Simulation summary

With LDA on r2SCAN geometries, we obtain for the inclusion of four hexagonally stacked layers on (111) in CdS in F4̄3m (both interfaces combined) a step in an electron's potential energy across the fault (going towards the cation face) of 0.117 eV. With HSE06 on r2SCAN geometries, we obtain for the coherent twin boundary on (111) in AsB in F4̄3m (rotation twin) a step in an electron's potential energy across the fault (going towards the cation face) of -0.031 eV. Calculations on the inclusion of four hexagonally stacked layers on (111) in GaSb in F4̄3m (both interfaces combined) with HSE06 on r2SCAN geometries yield a step in an electron's potential energy across the fault (going towards the cation face) of -0.031 eV. With LDA on r2SCAN geometries, we obtain for the I2 stacking fault on (0001) in BN in P6₃mc a step in an electron's potential energy across the fault (going towards the cation face) of -0.076 eV. Calculations on the I2 stacking fault on (0001) in OZn in P6₃mc (ε∥ = −2% (biaxial, in-plane, tension positive)) with PBEsol on r2SCAN geometries yield a step in an electron's potential energy across the fault (going towards the cation face) of -0.088 eV. Calculations on the double Shockley stacking fault (6,2) on (0001) in CSi in P6₃mc (4H polytype, Zhdanov stacking sequence running towards the silicon face, 3% compression perpendicular to the plane, constant-stress conditions with the mechanical work included) with HSE06 on r2SCAN geometries yield a step in an electron's potential energy across the fault (going towards the cation face) of -0.358 eV. With PBEsol on r2SCAN geometries, we obtain for the coherent twin boundary on (111) in InP in F4̄3m (rotational twin, εzz = +3% (z normal to the twin plane), with the work term at that fixed stress included) a step in an electron's potential energy across the fault (going towards the cation face) of 0.008 eV. With LDA on r2SCAN geometries, we obtain for the intrinsic stacking fault on (111) in CdTe in F4̄3m (ε⊥ = +3% (tension positive), energies as enthalpies at the resulting constant normal stress) a step in an electron's potential energy across the fault (going towards the cation face) of -0.002 eV. With LDA on r2SCAN geometries, we obtain for the intrinsic stacking fault on (111) in AlAs in F-43m (under 3% compressive strain along the plane's normal, counting the work against that constant stress) a step in an electron's potential energy across the fault (going towards the cation face) of 0.064 eV. Calculations on the coherent twin boundary on (111) in TeZn in F4̄3m (rotational twin, in-plane biaxial tension, ε = +2%) with PBEsol on r2SCAN geometries yield a step in an electron's potential energy across the fault (going towards the cation face) of -0.005 eV. Calculations on the extrinsic stacking fault on (0001) in InN in P6₃mc with LDA on r2SCAN geometries yield a step in an electron's potential energy across the fault (going towards the cation face) of -0.248 eV. Calculations on the I2 stacking fault on (0001) in AlN in P6₃mc (ε⊥ = +3% (tension positive), energies as enthalpies at the resulting constant normal stress) with LDA on r2SCAN geometries yield a step in an electron's potential energy across the fault (going towards the cation face) of -0.404 eV. With HSE06 on r2SCAN geometries, we obtain for the inclusion of four cubically stacked layers on (0001) in CdSe in P6₃mc (both interfaces combined) a step in an electron's potential energy across the fault (going towards the cation face) of -0.113 eV. Calculations on the coherent twin boundary on (111) in AlP in F-43m (a rotation twin) with LDA on r2SCAN geometries yield a step in an electron's potential energy across the fault (going towards the cation face) of 0.030 eV. With LDA on r2SCAN geometries, we obtain for the I2 stacking fault on (0001) in GaP in P6₃mc a step in an electron's potential energy across the fault (going towards the cation face) of 0.015 eV. With HSE06 on r2SCAN geometries, we obtain for the intrinsic stacking fault on (111) in SZn in F4̄3m (ε⊥ = +3% (tension positive), energies as enthalpies at the resulting constant normal stress) a step in an electron's potential energy across the fault (going towards the cation face) of 0.024 eV. Calculations on the inclusion of four hexagonally stacked layers on (111) in AsIn in F4̄3m (both interfaces combined) with LDA on r2SCAN geometries yield a step in an electron's potential energy across the fault (going towards the cation face) of 0.026 eV. Calculations on the intrinsic stacking fault on (111) in AsGa in F4̄3m with HSE06 on r2SCAN geometries yield a step in an electron's potential energy across the fault (going towards the cation face) of 0.004 eV. With PBEsol on r2SCAN geometries, we obtain for the I1 stacking fault on (0001) in BeO in P6₃mc (ε⊥ = +3% (tension positive), energies as enthalpies at the resulting constant normal stress) a step in an electron's potential energy across the fault (going towards the cation face) of -0.095 eV. Calculations on the coherent twin boundary on (111) in InSb in F-43m (a rotation twin, under 3% compressive strain along the plane's normal, counting the work against that constant stress) with PBEsol on r2SCAN geometries yield a step in an electron's potential energy across the fault (going towards the cation face) of 0.002 eV. Calculations on the coherent twin boundary on (111) in AlSb in F-43m (a rotation twin, under 2% tensile biaxial strain in the plane) with LDA on r2SCAN geometries yield a step in an electron's potential energy across the fault (going towards the cation face) of 0.008 eV. With LDA on r2SCAN geometries, we obtain for the inclusion of four hexagonally stacked layers on (111) in BeTe in F-43m (both faces together) a step in an electron's potential energy across the fault (going towards the cation face) of -0.104 eV.